First-principles data

When CH3Cl adsorbed on Mo(111) is calculated with r²SCAN+rVV10//rev-vdW-DF2 (remark: the same calculation in rev-vdW-DF2 missed its lab check on binding energies), the harmonic Gibbs free energy of adsorption at 10 Pa and 200 °C is 0.35 eV, the harmonic Gibbs free energy of adsorption at 10 Pa and 300 °C is 0.56 eV and the harmonic Gibbs free energy of adsorption at 10 Pa and 400 °C is 0.76 eV.
When the gas-phase reaction HfI4 + cyclo[CH2SiH2CH2SiH2] → Hf(CH2SiH2CH2SiH2I)I3 (second reactant: a molecular model of a carbosilane ring of two Si; surface modeled: a low-k organosilicate) is calculated with PBE0-D3(BJ)//ωB97X-D3(BJ) (remark: not checked against measurements; another of the model's groups binds in the highest saddle, which may lie too low), the enthalpic barrier at 298 K from infinitely separated reactants along the singlet reaction path is 75.2 kJ mol⁻¹.
When Ti single atom on pristine 1T-phase PtS₂ monolayer, free-standing is calculated with RPBE on r²SCAN+rVV10 geometries (remark: not checked against measurements; may not be converged; a trap on the path costs more to leave), the energy barrier for passing through the monolayer from the landing site is 0.44 eV.
We ran LAK on r²SCAN geometries on an O atom (bonded to 1 In, 1 Ga and 1 Zn at 1.84 to 2.16 Å) in amorphous InGaZnO₄ (a-InGaZnO₄) (pristine, quenched model 3) (remark: such values missed their lab check; a learned potential made the glass) and found that its nuclear quadrupole coupling constant C_Q of ¹⁷O is 5.16 MHz.
When the homogeneous gas-phase silylation step SiH₃N(CH₃)₂ + SiH₄ → Si₂H₆ + HN(CH₃)₂ is calculated with PBE0-D3(BJ)//ωB97X-D3(BJ) (remark: not checked against measurements), the enthalpic barrier at 298 K from infinitely separated reactants along the singlet reaction path is 150.8 kJ mol⁻¹.
We ran r²SCAN+rVV10 on the reaction O-H* + MoOF4 → O-MoOF3* + HF at a full inhibitor layer of acetic acid (bound by AcOH + OH* → C2H3O2* + H2O; 3.4 per nm²), less one molecule per cell, on amorphous SiO2 with 4.1 OH per nm² (1.45 nm² cell) (remark: one patch of a glass that a learned potential made; the slab has a lower form) and found that its Bader net atomic charge of the reacting O at the saddle point is -1.42 e, its Bader net atomic charge of the reacting H at the saddle point is 0.69 e, its Bader net atomic charge of the reacting Mo at the saddle point is 3.01 e and its Bader net atomic charge of the reacting F at the saddle point is -0.72 e.
We ran r2SCAN meta-GGA on interstitial H next to interstitial O in α-Al2O3 in R-3c (charge -1, C1 symmetry, local vibrational mode: the 4th highest of 5) and found that its fraction of the mode's kinetic energy on one O atom 2.14 Å from the defect O atom is 0.49, its fraction of the mode's kinetic energy localized on the defect's O atom is 0.18, its fraction of the mode's kinetic energy localized on the defect's H atom is 0.14 and its fractional contribution to the mode kinetic energy from an Al atom in the neighbourhood of the defect is 0.07.
When the reaction O-[C6H15Si]* + HfCp(NMe2)3 → O-Hf(C5H5)(NMe2)2* + [C6H15Si]NMe2 (HfCp(NMe2)3 = (cyclopentadienyl)tris(dimethylamido)hafnium) at a full inhibitor layer of butyl(dimethylamino)dimethylsilane (bound by SiMe2(nBu)(NMe2) + H* → SiC6H15* + C2H7N; 2.5 per nm²) on non-crystalline HfO₂ with 6.7 surface OH groups per square nanometer (1.19 nm² supercell, gas pressure 10 Pa) is calculated with transition-state theory on HSE06-D3(BJ)//r²SCAN+rVV10 (remark: not checked against measurements; from a constrained structure, not a true saddle; one patch of a glass that a learned potential made; the final products' energy is unknown; with estimated vibrations), the log10 of the net rate per site in s⁻¹ at 150 °C, ignoring competing reactions is -52.0, the log10 of the net rate per site in s⁻¹ at 250 °C, ignoring competing reactions is -43.4 and the log10 of the net rate per site in s⁻¹ at 350 °C, ignoring competing reactions is -37.6.
We ran r²SCAN+rVV10 on HfCl₄ adsorbed on Co(0001) precovered with 1 ML H in fcc hollows (1.19 intact molecules per nm²) and found that its minimum nonbonded Hf(ads)···H(surf) distance is 3.56 Å and its largest Δd(Hf-Cl) on adsorption is 0.004 Å.
We ran CCSD(T)//ωB97X-D3(BJ) on the gas-phase dissociative electron attachment e⁻ + PHBr2 → PHBr⁻ + Br (remark: not checked against measurements) and found that its Eth (thermochemical, 0 K) is 1.02 eV.
When an O atom (bonded to 1 Si at 1.63 Å and 2 Hf at 2.20 to 2.26 Å; 2.9 Å from the defect's centre; 0.4 Å into the amorphous SiO2 from the SiO2/HfO2 interface nearest the channel's lower face) at interstitial O (charge -2; 0.8 Å into the amorphous HfO2 from the SiO2/HfO2 interface nearest the channel's lower face) in a stack of HfO2/SiO2 on Si(110) is calculated with HSE06 hybrid DFT (remark: one small model of the interface; includes a wider rearrangement of the stack), the ground-state IAO charge of O is -0.89 e.
We ran PBE0-D3(BJ)//ωB97X-D3(BJ) on gaseous Sn(OH) (name: hydroxotin) (remark: not checked against measurements) and found that its IP_vert is 6.92 eV, its adiabatic ionization energy is 6.75 eV, its electron affinity at the fixed neutral geometry is 0.80 eV, its adiabatic electron affinity (AEA) is 0.90 eV and its vertical photodetachment energy of the anion is 0.96 eV.